DFT results

| crystal | symmetry | functional | energy spacing of the two uppermost valence bands [eV] |
|---|---|---|---|
| C3H6N8O | P21/c | r²SCAN+rVV10 | 0.00 |
| Cs3Na2CeBr9 | P-3m1 | r²SCAN+rVV10 | 0.00 |
| YCuW2O8 | P2/c | r2SCAN | 0.15 |
| tetragonal ruthenium sesquisilicide | P-4c2 | r2SCAN | 0.68 |
| Cs2Sc2TiS6 | C2/m | r²SCAN+rVV10 | 0.00 |
| Zn3TeSe2 | Cc | r²SCAN+rVV10 | 0.01 |
| C6H11Cd2Cl5N2O3 | P-1 | r²SCAN+rVV10 | 0.02 |
| BaMgH4 | Cmcm | r2SCAN | 1.50 |